Calculated properties

When the reaction Pt(CH3)2(CO)2* → Pt(CH3)(CO)2* + CH3* on Si-terminated PtSi(011) (axes b < a < c) precovered with 2.5 H per nm² (1.58 nm² cell) is calculated with r²SCAN+rVV10//rev-vdW-DF2 (remark: the same calculation in rev-vdW-DF2 missed its lab check on clean surfaces' barriers; it may split as it lands), the forward activation barrier from the adsorbed reactant is 0.11 eV. We ran PBE0-D3(BJ)/SMD//B3LYP-D4 on the cleavage of the Si-N bond in Si(NH₂)₃-NH₂ (Si3N4 cluster model) by aqueous HF in the presence of H₃PO₄ (3 further explicit waters, etchant at 1 mol/L, its parts already together, associative path) (remark: this method missed its lab check; the change with temperature is unreliable; another of the molecules may react from a side branch more easily; ωB97M-V's Si-N barriers are far below those from measured etch rates) and found that its base-10 logarithm of the per-bond Eyring rate in s⁻¹ at 80 °C and a pre-associated etchant concentration of 1 mol L⁻¹ is 6.4 and its base-10 logarithm of the per-bond Eyring rate in s⁻¹ at 160 °C and a pre-associated etchant concentration of 1 mol L⁻¹ is 7.6. When a Ga atom (neighbours O at 1.80, 1.87, 1.87 and 1.88 Å; nearest metal Ga at 3.15 Å; 2.41 Å from the defect) at interstitial H (charge +1; as a hydroxyl; nearest metals Zn at 2.3 Å, Zn at 2.4 Å, Ga at 2.4 Å, Ga at 2.5 Å and In at 3.0 Å) in amorphous In-Ga-Zn oxide (In:Ga:Zn = 2:3:1) is calculated with r²SCAN ΔSCF (remark: not checked against measurements; a learned potential made the glass; without the cell's charged background, about 0.2 eV higher per unit of positive charge), the ΔBE(Ga 2p) relative to the Ga mean in the defect-free film is 0.39 eV. When cleavage on the (001) plane of TiSi (Pnma) (FeB-type structure, axes b < c < a, cut between atomic planes 1.28 Å apart, with Ti outermost on both sides) is calculated with RPBE on rescaled r²SCAN geometries (remark: not checked against measurements), the ideal work of separation to form two surfaces relaxed with (1×1) periodicity is 3.47 J/m2, the unrelaxed cleavage energy (total for both faces) is 3.84 J/m2 and the σ_max of the rigid traction–separation curve (estimated at the r²SCAN peak position) is 29.4 GPa. When Os impurity in vanadium nitride (P6̄m2, no. 187) (rich limits set by the pure elements or spontaneous vacancies, ignoring other compounds) is calculated with optB86b-vdW on r²SCAN geometries (remark: the same calculation in r2SCAN missed its lab check; this route is in doubt), the equilibrium Ea for N-vacancy-assisted diffusion from the ground-state site, V-rich is 7.55 eV and the N-rich equilibrium activation enthalpy of diffusion via V_N, with its most stable site as the zero of energy is 15.76 eV. We ran DD-PBE0 on HSE06 geometries on the Hᵢ–W_Hf center in monoclinic hafnia (charge +1, spin 1, about C1 symmetry, nucleus: O with 1 W at 2.01 Å and 2 Hf at 2.07 to 2.16 Å, 2.01 Å from the atom with the most spin) and found that its isotropic part of the ¹⁷O hyperfine tensor is -0.55 MHz, its uniaxial hyperfine constant b of the oxygen-17 nucleus (A∥ = a + 2b) is -2.84 MHz, its eQV_zz/h at the ¹⁷O nucleus is -2.31 MHz and its spin density integrated over the atom's Voronoi cell is 0.070 electrons. When a Ge atom (bonded to 2 Si at 2.33 to 2.35 Å, 1 Ge at 2.42 Å and 1 Sb at 2.60 Å; bonded to the added Sb; 1.9 Å into the Si0.75Ge0.25 from the Si0.75Ge0.25/SiO2 interface at the channel's lower face) at a Si dangling bond (backed by two Ge and one Si) with Sb in place of the Si (charge 0; 0.2 Å into the Si0.75Ge0.25 from the Si0.75Ge0.25/SiO2 interface at the channel's lower face) in a stack of HfO₂/SiO₂ dielectric stack on the (001) surface of Si₀.₇₅Ge₀.₂₅ constrained in plane to the Si lattice constant is calculated with HSE06 ΔSCF (remark: atoms' shifts narrowly missed their lab check; one small model of the interface; the alloy is an ordered stand-in), the Ge 2p CLS vs. the mean BE in the defect-free Si₀.₇₅Ge₀.₂₅ interior is -0.10 eV. We ran r²SCAN+rVV10 on one H2O molecule in amorphous Na2Si2O5 (at one cell's lowest site, centred 1.42 Å from the nearest atom of the undisturbed glass, closest contact H to O 1.56 Å, at rest) (remark: a learned potential made the glass; bonds of the glass change; for the intact gas, which may also react with the glass) and found that its net charge of the molecule from Bader analysis is -0.08 e, its maximum intramolecular bond distance is 1.026 Å, its maximum displacement magnitude among the glass matrix atoms is 1.50 Å and its host strain energy is 0.61 eV. We ran r²SCAN + a Boltzmann size-effect model on Lu₂Ni₂In intermetallic (Cmmm, no. 65) ((101) top surface, current in that plane and perpendicular to [10-1], single crystal with fully diffuse surfaces, with the a axis shorter than b) (remark: not checked against measurements; its bulk resistivity comes from a calculation that missed its lab check) and found that its film resistivity ρ at t = 5 nm, T = 295 K is 58.7 μΩ-cm, its film resistivity ρ at t = 10 nm, T = 295 K is 47.0 μΩ-cm and its film resistivity ρ at t = 20 nm, T = 295 K is 40.6 μΩ-cm. When an F atom (in C4F4; bonded to C; F-C 1.31 Å; one of 2 alike) of reacted hexafluorobutadiene (split into 2 × F (on Al) and C4F4 (on Al and Ni)) on NiAl(110) (clean surface) (coverage 1.08 per nm²) is calculated with RPBE ΔSCF on r²SCAN+rVV10 geometries (remark: not checked against measurements; other products may be lower), the EB(F 1s) plus adsorbate-free surface work function, minus EB of F bonded to C in gaseous C₄F₆ (F–C 1.31 Å) is -2.56 eV. When the reaction B-O + H2S → B-SH + H-O of one molecule with one B-O bond in borophosphosilicate glass with three B and two P to 14 Si (modelled as Si28B6P4O75) (at one 1.37 Å bond picked for a low transition state, with the attacked B bonded to 3 O, and the leaving O to 1 B and 1 Si at an angle of 118° to the bond, before the molecule comes) is calculated with r²SCAN+rVV10 (remark: the glass is a bond-switching model), the attacked-B Bader charge is 2.41 e and the partial charge (Bader) on the leaving O is -1.61 e. When the reaction C(CH3)3* → H* + CH2C(CH3)2(g) (β-hydride elimination; the group's β H atom goes to the As atom that bore the alkyl) at two atoms of one trimer (As-C(CH3)3 and bare As) on otherwise clean GaAs(111)B-2×2 (1.66 nm² cell) is calculated with r²SCAN+rVV10 (remark: not checked against measurements; other bonds change too), the ΔE‡ (from the start of the path) is 1.31 eV and the Ea,rev (from adsorbed products) is 0.48 eV. We ran LAK on r²SCAN geometries on a Zn atom (bonded to 4 O; 3.71 Å from the defect) at interstitial H (charge +1; as a hydroxyl; nearest metals In at 2.6 Å, In at 2.6 Å, Ga at 2.6 Å, Ga at 2.7 Å and In at 3.0 Å) in In-Ga-Zn oxide (amorphous, 3:2:1 metal atomic ratio) (remark: such values missed their lab check; a learned potential made the glass) and found that its ⁶⁷Zn quadrupole coupling C_Q (eQV_zz/h) is 17.8 MHz. When grain boundary diffusion of Cu along the Σ7 (321)[1̄11] symmetric tilt boundary in fcc Ir is calculated with RPBE (remark: the same calculation in r2SCAN missed its lab check), the segregation energy from the Ir lattice interior, most stable bulk site as reference (negative = stable segregation) is -0.15 eV. We ran rev-vdW-DF2//r²SCAN+rVV10 on a neutral N atom on Si's site in H-terminated Si(001)-(2×1) slab with both in-plane lattice constants changed by −3.0% (2.22 nm² cell) (remark: r2SCAN+rVV10 missed its lab check; includes a rearrangement of the surface; the dopant has lost some of that site's bonds) and found that its energy to move the atom from the ninth to the second atomic layer, negative if favourable is -0.59 eV. When intermediate no. 3 in the aqueous H₃PO₄ reaction that cleaves the Zr-O bond of Zr(OH)₃-OZr(OH)₃, a ZrO₂ cluster model (no further explicit waters, etchant at 1 mol/L, a path on which the metal first binds the new group; at this point: with the bond whole and a new group other than water on the metal) is calculated with ωB97M-V/SMD//B3LYP-D4, the Zr-O WBO (bond to leaving group) is 0.33, the IAO partial charge of the central Zr is 1.78 e and the leaving O atom charge (IAO) is -0.80 e.